First-principles data

C-for-Si substitution in the near-interface region of SiO2 on polar-oriented 4H-SiC, 0.8 Å into the 4H-SiC from interface 1, the Si face, (0001), of 4H-SiC against SiO2, at a site bonded to 3 C + 1 O
functional: DFT (r2SCAN)
remark: one site in one model; not converged with the cell's size; the same calculation in HSE06 missed its lab check
transition level above valence band of 4H-SiC (0/-2): 2.49 eV

gas-phase reaction Hf(NMe2)3(NEtMe) → Hf(NMe2)3 + NEtMe
functional: PBE0-D3(BJ)
Hf-N distance to the leaving ligand in the reactant: 2.034 Å
total Wiberg-Mayer bond order to the leaving ligand: 0.97
relaxed force constant of the bond that breaks: 291 N/m
Bader charge on the leaving ligand in the reactant: -0.61 e
electronic dissociation energy to unrelaxed fragments: 414 kJ/mol

Ta-doped 2H-MoS2 (P63/mmc, 12.5% of Mo sites substituted, 2.3×10²¹ cm⁻³), bulk layered crystal, periodic array of neutral dopants, at the undoped r2SCAN+rVV10 lattice, site symmetry -6m2
functional: r2SCAN+rVV10
remark: not checked against measurements
mean nearest-neighbor distance of Ta: 2.427 Å
displacement of Ta from the lattice site: 0.00 Å
mean nearest-neighbor distance of the replaced atom in the undoped host: 2.405 Å

single Ir atom on freestanding 1T-HfSe2 monolayer with one Se vacancy in the top Se layer
functional: RPBE on r2SCAN+rVV10 geometries
remark: the same calculation in r2SCAN+rVV10 missed its lab check; may not be converged
energy relative to the free atom (at the transition state for passing through): -4.43 eV
energy relative to an adatom on the pristine sheet (at the transition state for passing through): -0.13 eV

gas-phase ion-pair formation e⁻ + ZrCl3(NEt2) → ZrCl3⁻ + NEt2⁺ (rearranged) + e⁻
functional: ωB97M-V//ωB97X-D3(BJ)
remark: not checked against measurements; a ground state's spin is unsure
thermochemical threshold energy at 0 K: 7.51 eV

isolated system of one neutral boron atom and one neutral argon atom, CM-frame energies, classical scattering off the repulsive wall of the lowest electronic state found
functional: scalar-relativistic r2SCAN
remark: not checked against measurements
momentum-transfer cross section (at 100 eV): 2.07 Å²
momentum-transfer cross section (at 300 eV): 1.02 Å²
momentum-transfer cross section (at 1000 eV): 0.393 Å²
momentum-transfer cross section (at 3000 eV): 0.144 Å²

S substituting for Cu at the metastable form of the coincidence interface of Al-terminated θ-CuAl2(001) with Ta-terminated WC-type TaN(0001), one solute atom per 1.08 nm², matched at 3:15 surface cells, rotated by 15°, TaN strained by 0.1% and -3.7%
functional: DFT (r2SCAN)
remark: this method missed its lab check; an idealized interface, with no sites tried inside the TaN; the clean interface may be only metastable; a lower, rearranged form isn't counted; the host has moments that may be an artifact; the conductor would break within itself first; the fracture surfaces are metastable
Rice-Wang change in the work of separation per solute atom (negative if embrittling) (solute on the CuAl2 fracture surface): -0.87 eV
change in the work of separation per area (solute on the CuAl2 fracture surface): -0.13 J/m²

reaction Sb(CF3)2(g) + e⁻ → Sb(CF3)⁺(g) + CF3(g) + 2e⁻
functional: B2GP-PLYP-D3(BJ)//ωB97X-D3(BJ)
remark: not checked against measurements
thermochemical threshold energy at 0 K: 11.13 eV

Ruddlesden-Popper Sr2TiO4, (001) film clamped to the lattice of SrRuO3, space group I4/mmm
functional: r2SCAN+rVV10
remark: not checked against measurements
strain energy relative to the stress-free cell: 12.7 meV per formula unit
mean in-plane stress (positive if tensile): 2.4 GPa
imposed biaxial strain (positive if tensile): 0.87 %

a-ZrO2/a-Al2O3 stack, Al atom (bonded to 5 O at 1.81 to 1.98 Å; 5.6 Å into the amorphous Al2O3 from the interface) in a stack
functional: hybrid DFT (HSE06)
remark: one small model of the interface
intrinsic-atomic-orbital (IAO) charge of Al (ground state): 1.32 e

AlMe2Cl adsorbed on the bare Co(0001) surface, coverage 1.19 per nm², reacted: split into AlCH3 (on Co), CH3 (on Co) and Cl (on Co), 1 Al-C and 1 Al-Cl bonds opened
functional: vdW-DF2
remark: the same calculation in r2SCAN+rVV10 missed its lab check; counts from the monomer, though the vapour can be largely dimers; other products may be lower
reactive adsorption energy from the gas (negative if exothermic): -0.57 eV

Fe substitution at Mo paired with a neighbouring H adatom, free-standing 2D 2H-MoS2
functional: r2SCAN+rVV10
remark: not checked against measurements
binding energy (positive if they attract) (between neutral defects): 1.62 eV

Sc-doped tetragonal (P42/nmc) Hf0.5Zr0.5O2 with Sc on 6.25% of cation sites and compensating vacancies on 1.56% of O sites, epitaxially strained to the (111) plane of the polar phase at +3% biaxial strain, in its own lowest-energy orientation, single Hf15Zr15Sc2O63 SQS
functional: DFT (r2SCAN)
remark: not checked against measurements; the tetragonal cell is distorted, and is tetragonal only on average
mean optical permittivity: 4.76

bare Ru(0001) facet, reaction Cl* + SiH3* → SiH3Cl (ligand's removal by a reducing agent's fragment; following SiH3Cl → SiH3* + Cl*; the grafted Si is bonded to three Ru of the surface), periodic surface cell, 1.01 nm²
functional: r2SCAN+rVV10
remark: other bonds change too
Si-Cl distance at the transition state (a bond that the reaction forms): 2.67 Å
Si-Ru distance at the transition state (a bond that the reaction breaks, shortest of 3): 2.30 Å
Si-Ru distance at the transition state (a bond that the reaction breaks, longest of 3): 2.70 Å
Cl-Ru distance at the transition state (a bond that the reaction breaks, shortest of 3): 2.39 Å
Cl-Ru distance at the transition state (a bond that the reaction breaks, longest of 3): 3.69 Å
H-Ru distance at the transition state (a bond that the reaction breaks, shorter of two): 1.80 Å

amorphous In-Ga-Zn oxide (In:Ga:Zn = 2:1:2), In atom (neighbours O at 2.08, 2.09, 2.13, 2.27 and 2.33 Å; nearest metal Zn at 2.93 Å; 2.43 Å from the defect) at an O vacancy (charge +1; the missing O was bonded to 3 In and 1 Ga; nearest metals Ga at 1.8 Å, In at 2.4 Å, In at 2.4 Å, In at 2.5 Å and Ga at 3.6 Å)
functional: DFT (r2SCAN)
remark: a learned potential made the glass; this form is never the stable one in HSE06
net s spin on the atom (in its PAW sphere): 0.001 electrons
net p spin on the atom (in its PAW sphere): 0.002 electrons
net d spin on the atom (in its PAW sphere): 0.003 electrons

amorphous In-Ga-Zn oxide (In:Ga:Zn = 3:1:2), In atom (neighbours O at 2.07, 2.10, 2.11, 2.21 and 2.41 Å; nearest metal Zn at 3.01 Å; 2.28 Å from the defect) at an O vacancy (charge +1; the missing O was bonded to 4 In; nearest metals In at 1.9 Å, In at 2.2 Å, In at 2.3 Å, In at 2.4 Å and Ga at 3.4 Å)
functional: DFT (r2SCAN)
remark: not checked against measurements; a learned potential made the glass; it may ionize in a larger cell; this method's Ga and In couplings were 30 to 70% too small in two measured radicals; the isotropic part lacks core polarization
isotropic ¹¹⁵In hyperfine coupling: 127 MHz
principal ¹¹⁵In hyperfine value (smallest in size): 121 MHz
principal ¹¹⁵In hyperfine value (middle in size): 122 MHz
principal ¹¹⁵In hyperfine value (largest in size): 137 MHz